DFT results

According to r2SCAN, an In atom (neighbours O at 2.08, 2.13, 2.14 and 2.16 Å; H at 1.85 Å; nearest metal In at 3.26 Å; 1.85 Å from the defect) at an O vacancy holding one H (charge +1; as H on metal; the missing O was bonded to 4 In; nearest metals In at 1.9 Å, In at 2.3 Å, In at 2.6 Å, In at 2.8 Å and In at 3.3 Å) in amorphous In-Ga oxide (In:Ga = 3:1) (remark: such values missed their lab check, which had only other elements; a learned potential made the glass) has a ¹¹⁵In nuclear quadrupole coupling constant (C_Q) of 205 MHz and a η (EFG) of 0.60.